Simulation summary

According to HSE06-D3(BJ)//r2SCAN+rVV10, the reaction O-WCl4* + H2 → O-WHCl3* + HCl (co-reactant's ligand exchange; following O-H* + WCl5 → O-WCl4* + HCl; the grafted W is bonded to one O and one OH of the surface) on α-cristobalite SiO2(101) with 4.9 Q3 silanols (single Si-OH) per nm² (1.63 nm² surface cell) (remark: not checked against measurements) has an adsorption energy before reaction (negative if bound) of -0.11 eV, a reaction energy (from the separated reactants to the separated products) of 0.80 eV, a reaction energy (from the separated reactants to the separated products, at the best site found) of 0.87 eV, a reaction energy (from the separated reactants to the adsorbed products, before desorption) of 0.55 eV and a desorption energy of the gaseous product of 0.26 eV.
According to GGA-PBEsol, the band of the rock of NH2 bonded to Ga (the lower in wavenumber of 2 such; one mode per cell) at the reacting site after the step N-H* + HfCl4 → N-HfCl3* + HCl on GaN(10-10) surface with each top-layer Ga capped by one NH2 and each top-layer N by one H (cell area 1.0 nm²) (remark: not checked against measurements; the product may have lower forms; rough, from few k-points) has an infrared intensity (per cell, summed over both in-plane directions) of 99 km/mol.
According to ωB97M-V/SMD//B3LYP-D4 with no outer waters, the aqueous [Y(C2H5O7P2)(H2O)6] complex (square antiprismatic, singlet, ligand bound by 2 phosphoryl O, protonated at alcohol O and phosphoryl O; ligand, in any protonation state: 1-hydroxyethane-1,1-diphosphonate) has a HOMO energy of -9.501 eV, a LUMO energy (may be a diffuse state) of 0.449 eV, a continuum solvation energy of -493.0 kJ/mol and a dipole moment of 37.76 D.
According to RPBE on rescaled r2SCAN geometries, TaN (space group Fm-3m) (remark: not checked against measurements) has a bulk ballistic conductance per area at 300 K (along [10-1]) of 1.62 ×10¹⁵ S/m².